{"formula": "SiSe2", "sg": "Ibam", "case": "+1.5% uniaxial strain along [100]", "xc": "r2SCAN+rVV10", "hole effective mass (harmonic mean over directions) [m₀]": 1.490}
{"formula": "CaAg2SnSe4", "sg": "I-42m", "xc": "r2SCAN", "remark": "doubtful", "hole effective mass (harmonic mean over directions) [m₀]": 0.399}